DFT results

With r2SCAN meta-GGA, we obtain for Al2FePt [No. 123] a computed E_gap of 0.00 eV.

Calculations on Ba2TiO4 (barium orthotitanate) [No. 139] with r2SCAN+rVV10 yield a magnetic moment per atom of 0.00 μ_B/atom.

Calculations on CHf4O10 [No. 4] with HSE06 hybrid DFT yield a computed minimum direct energy gap of 5.45 eV.

With HSE06 hybrid DFT, we obtain for ordered CaHf0.5Zr0.5N2 [No. 10] a computed E_gap of 1.41 eV.

With HSE06 hybrid DFT, we obtain for AlGaMgO4 [No. 91] a computed minimum direct energy gap of 5.60 eV and a computed E_g^SOC of 5.59 eV.

Calculations on a (0001)-oriented IrSiSr2 surface [No. 160] with r2SCAN+rVV10 yield a surface energy γ of 0.42 J/m2.

With r2SCAN meta-GGA, we obtain for SiTe4Y4 [No. 87] (remark: the magnetic order is undecided) a largest local moment of 0.12 Bohr magnetons, a μ_0M_s of 0.01 T and a spin polarization ratio at the Fermi energy (absolute value) of 45 %.

Calculations on FeSi-type ruthenium monosilicide (anion: Si) with r2SCAN meta-GGA yield a reaction energy for hydrolysis to SiH4 of -0.44 eV per H₂O.

With r2SCAN+rVV10, we obtain for Ba2CaTe3 [No. 164] a magnetic moment per atom of 0.00 μ_B/atom.

With HSE06 hybrid DFT, we obtain for Ag2O8Te3 [No. 14] a computed E_gap of 2.71 eV.

Calculations on Cu2HgGeTe2S2 [Fmm2] with r2SCAN meta-GGA yield a ρ of 6.18 g/cm³, a formation energy ΔE_cp relative to the most competing phases of 81 meV/atom and an atomization energy per atom of 3.04 eV atom⁻¹.

Calculations on Hf17N11O19Ti [No. 8] with r2SCAN meta-GGA yield a bulk modulus K of 199 GPa.

With r2SCAN+rVV10, we obtain for H at an interstitial site in InScTe2 [No. 166] a binding energy E_b of one inserted H atom of -0.80 eV, a V(host + one H atom) − V(host) of -13.8 Å3 and a net cell magnetic moment change ΔM for one added H atom of 0.00 Bohr magnetons.

With G0W0 from r2SCAN (with r2SCAN's spin-orbit coupling added), we obtain for ordered In0.25Ga0.75As [No. 121] a smallest direct bandgap in single-shot GW (G₀W₀) with spin–orbit effects of 1.01 eV and a computed minimum direct gap minus fundamental gap from G0W0 with spin-orbit coupling of 0.00 eV.

With r2SCAN meta-GGA, we obtain for Fe3MnPd4 [No. 99] a volume of 14.0 Å³ per atom.

Calculations on Ir5Os2W5 [No. 10] with r2SCAN meta-GGA yield a volume of 14.7 Å³ per atom.

Calculations on the (101) surface of LaIrGa [Pnma] with r2SCAN meta-GGA (remark: on (101), nearest to Ir and La) yield an adsorption energy ΔE_ads of CH4 dissociated into neighboring fragments, calculated with r2SCAN of 0.12 eV.

Calculations on a (11-20)-oriented Al2Ru3Ti surface [No. 164] with r2SCAN meta-GGA (remark: on (11−20), next to Al, Ru and Ti) yield an adsorption energy ΔE_ads of N2 dissociated into neighboring fragments, calculated with r2SCAN of -1.78 eV.

With HSE06 hybrid DFT, we obtain for Ba15V32Sb2O83(SeO3)15 [Pm] a computed E_g^SOC of 1.87 eV.

Calculations on B3Cd2Ti2 [No. 166] with r2SCAN+rVV10 yield a ρ of 6.73 g/cm³, a formation energy ΔE_cp relative to the most competing phases of 3 meV/atom, an atomization energy per atom of 5.23 eV atom⁻¹ and a total density of states (TDOS) at E_F of 0.20 per eV per atom.

Calculations on B3Nb2 [No. 63] with r2SCAN meta-GGA yield a magnetic moment per atom of 0.00 μ_B/atom.

With r2SCAN+rVV10, we obtain for MnO8Sn3 [No. 47] a computed minimum direct energy gap of 0.74 eV.

With HSE06 hybrid DFT, we obtain for GdO6Rb3Sc2 [No. 12] a computed minimum direct energy gap of 4.79 eV and a computed E_g^SOC of 4.72 eV.

With r2SCAN+rVV10, we obtain for ReCl3 (rhenium trichloride) [No. 11] a shear modulus of elasticity of 9 GPa and a Young's modulus of 23 GPa.